{"compound": "In3Ga3STe5", "space_group": "Cm", "method": "rVV10", "remark": "without LO-TO splitting", "ω_max(Γ) [cm-1]": 299}
{"compound": "CrSc2F8", "space_group": "C2/m", "method": "PBEsol", "remark": "without LO-TO splitting", "ω_max(Γ) [cm-1]": 587}